Task: estimate the binary-encounter-Bethe (BEB) theory on Hartree-Fock orbitals with an ωB97M-V threshold result for gaseous Ge(OMe)3 (name: trimethoxogermanium) (remark: not checked against measurements).
Answer: electron-impact ionization rate coefficient (Maxwellian electrons, kT = 2 eV) 2.8e-16 m³/s, electron-impact ionization rate coefficient (Maxwellian electrons, kT = 3 eV) 2.2e-15 m³/s, electron-impact ionization rate coefficient (Maxwellian electrons, kT = 5 eV) 1.6e-14 m³/s and electron-impact ionization rate coefficient (Maxwellian electrons, kT = 10 eV) 9.1e-14 m³/s

Q: What does r²SCAN on HSE06 geometries give for Fe on Si's site in Si2N2O in Cmc21 (charge -1, spin 5/2, about C1 symmetry, nucleus: N with 2 Si at 1.67 to 1.68 Å and 1 Fe at 1.90 Å, 1.9 Å from the atom with the most spin)?
A: The quadrupole coupling eQVzz/h of ¹⁴N is -1.19 MHz and the net spin on the atom (in its Voronoi cell) is 0.177 electrons.